DFT results

SiFN(CH$_3$)$_2$ adsorbed on the Si-terminated Mo$_5$Si$_3$(110) surface was studied in rev-vdW-DF2 (remark: this method missed its lab check), where its E$_{form}$ relative to CH$_4$, NH$_3$, SiH$_4$, HF and H$_2$ gases equals -0.89 eV.

Within optB88-vdW//rev-vdW-DF2, the reaction Al(N(CH3)2)(iPr-amd)* → Al(N(CH3)2)* + iPr-amd* on Al/Cu-terminated η2-CuAl(001) (axes b < c < a) (iPr-amd: N,N'-diisopropylacetamidinate) (remark: the same calculation in rev-vdW-DF2 missed its lab check; the barrier may be too low, as DFT didn't follow the whole path; DFT didn't follow the whole path) is found to have a barrier height from the adsorbed reactant to the transition state of 0.92 eV.

Hg on the Mg site in B1 magnesium monoxide (charge +1, spin 1/2, about D4h symmetry, nucleus: Mg with 6 O at 1.99 to 2.12 Å, 4.28 Å from the atom with the most spin, mean of 2 alike) was studied in DD-PBE0 on HSE06 geometries (remark: the isotropic part lacks core polarization), where its ²⁵Mg Fermi contact term a$_{iso}$ equals 0.56 MHz and its axial component b of the ²⁵Mg hyperfine tensor (A$_∥$ = A$_{iso}$ + 2b) equals 0.03 MHz.

Within RPBE//rev-vdW-DF2, COOH adsorbed on Ir(111) precovered with 7.8 Cl per nm² (1.03 nm² cell) (remark: the same calculation in rev-vdW-DF2 missed its lab check on clean surfaces; the layer rearranges into a higher form than its reference, and a lower one may exist; the search may have missed a lower arrangement of the layer) is found to have a formation energy (gas-phase references: H$_2$O, CH$_4$, H$_2$) of 2.79 eV and a shift in adsorption energy vs. the clean surface (positive if weaker) of 0.89 eV.

Within HSE06 ΔSCF on r2SCAN+rVV10 geometries, an N atom (bonded to 2 C and Ti; one of 2 alike) of intact adsorbed Ti(NMe2)4 on clean GaAs(110) surface (surface coverage 0.74 nm⁻²) (remark: not checked against measurements) is found to have a N 1s core-level shift with respect to N bound to 2 C and Ti in gaseous Ti(NMe2)4 of 0.46 eV.

a short-circuited Mo(110)/wurtzite Al$_{0.67}$Sc$_{0.33}$N(0001)/Mo(110) capacitor (8 cation planes thick, ordered alloy with zigzag chains of the rarer cation, bcc Mo strained to fit the film, single domain, with 1/3 O added for each outermost cation at its top interface, at the top electrode) was studied in r2SCAN+rVV10 (remark: this method missed its lab check; an interface reacted; includes any change in the interface's bonding), where its electron barrier with polarization pointing away from the electrode minus that with it pointing toward the electrode equals 0.15 eV and its effective screening length λ$_{eff}$ equals 0.006 Å.

Within harmonic transition-state theory on RPBE//rev-vdW-DF2, the reaction Al(CH2CHCH2)(CH3)* → Al(CH2CHCH2)* + CH3* on Al-terminated Ni2Al3(10-11) (remark: the barrier may be too low, as DFT didn't follow the whole path) is found to have a log10 k$_f$(200 °C) in s⁻¹ of 4.5, a log10 k$_f$(300 °C) in s⁻¹ of 5.8, a log10 k$_f$(400 °C) in s⁻¹ of 6.8 and a log₁₀(k_−1/s⁻¹), reverse step, per site with θ = 1 for each reacting adsorbate, T = 300 °C of 3.3.

the elementary step SiH$_3$Cl* → SiH$_3$* + Cl* on CoSi(100) (Co/Si termination) precovered with 8.5 Cl nm⁻² (supercell area of 1.17 nm²) was studied in harmonic transition-state theory on rev-vdW-DF2 (remark: this method missed its lab check on clean surfaces' barriers; the surface itself rearranges; the layer rearranges into a higher form than its reference, and a lower one may exist; the saddle has no imaginary mode on a rigid slab), where its log₁₀(k_−1/s⁻¹), reverse step, per site with θ = 1 for each reacting adsorbate, T = 300 °C equals -3.7.

Within HSE06-D3(BJ) on r2SCAN+rVV10 geometries, one P atom on free-standing pristine monolayer 1H-WS2 (where it lands) is found to have a total magnetization of 1 Bohr magnetons and a calculated electronic bandgap at the Gamma point (periodic sheet, 81 atoms) of 1.19 eV.

Within r²SCAN, K migration by the vacancy mechanism in W2C in P-31m (on W's site, paired with a vacancy of W) is found to have a Bader charge on K at the saddle point of 0.58 e, a K magnetic moment at the saddle point of 0 Bohr magnetons, a V$_{rel}$ (saddle point) of 7.9 Å^3, a closest K-C contact in the saddle-point configuration of 2.34 Å and a closest K-W contact in the saddle-point configuration of 2.81 Å.

An O atom (bonded to 1 Ga and 3 Zn; 2.99 Å from the defect) at interstitial H (charge -1; as a hydroxyl; nearest metals Zn at 2.2 Å, Zn at 2.4 Å, Zn at 2.4 Å, Zn at 2.5 Å and Zn at 2.6 Å) in amorphous Ga-Zn oxide (Ga:Zn = 1:2) was studied in r²SCAN (remark: such values missed their lab check; a learned potential made the glass; metals trap two of the electrons, and in HSE06 such forms are almost never as stable as charge +1; includes a lasting rearrangement of the glass), where its ¹⁷O C_Q equals -2.18 MHz and its quadrupolar asymmetry equals 0.49.

The reaction Zr* + 4 F* + 3 Hdmae(g) → Zr vacancy + ZrF(dmae)3(g) + 3 HF(g) (dmae = 2-dimethylaminoethoxide) at a top Zr atom (originally bonded to 6 F) on ZrF$_4$ (β polymorph), (100) surface (1.54 nm² supercell) was studied in HSE06-D3(BJ)//r2SCAN+rVV10 (remark: r2SCAN+rVV10 missed its lab check on which materials etch), where its total reaction energy per atom removed equals 3.28 eV.

Hf(NEtMe)4 adsorbed on Si0.5Ge0.5(100), with OH on each dimer's Si and H on its Ge, on alternate sides of the row (coverage 0.41 per nm², intact) was studied in ωB97M-V//r2SCAN+rVV10 (remark: not checked against measurements; one random arrangement of the alloy; at best metastable, as a reacted form is lower in r2SCAN+rVV10), where its energy of adsorption, negative when adsorption is favorable equals -1.05 eV.

Within HSE06, Ca$_2$Pt$_2$Cd in Immm (remark: not checked against measurements) is found to have an areal ballistic conductance for transport normal to the (111) plane of 0.553 ×10¹⁵ S/m² and a ballistic conductance per area, mean over all planes of 0.512 ×10¹⁵ S/m².

Within DD-RSH-CAM, Pd on the Si site in zircon-type hafnium(IV) silicate is found to have a FWHM at 300 K of the luminescence from hole capture by a centre of charge -2 of 0.72 eV.

The band of the bend of SiH bonded to three Mo (the higher in wavenumber of 2 such; one mode per cell) at the reacting site after the step SiH4 → SiH3* + H* on bare Mo(110) surface (1.1 nm² surface cell) was studied in r2SCAN+rVV10 (remark: such values missed their lab check in r2SCAN+rVV10; the product may have lower forms), where its harmonic frequency equals 644 1/cm and its harmonic wavenumber after deuteration (H → D) equals 474 1/cm.